Calculated properties

The (11-20) surface of trigonal Cs₂PtC₂ in P-3m1 (11.5 Å thick film) was studied in r²SCAN, where its ionization energy equals 1.8 eV.
Within r²SCAN+D3(BJ)-ATM, a neutral F interstitial in Sc5GaN6 in P-3m1 (48-atom cell, from the pure elements) (remark: doubtful: it includes the strain energy of another functional's geometry) is found to have a defect formation enthalpy ΔHf of -0.8 eV.
The (010) surface of orthorhombic TiGeO₄ in Cmmm (16.3 Å thick film) was studied in PET-OMAD-S (machine-learned potential), where its E_surf equals 1.1 J/m^2.
hexagonal MoVS₂Te₂ in P-6m2 was studied in AM05 (remark: doubtful: it includes the strain energy of another functional's geometry), where its formation enthalpy equals -0.5 eV atom⁻¹.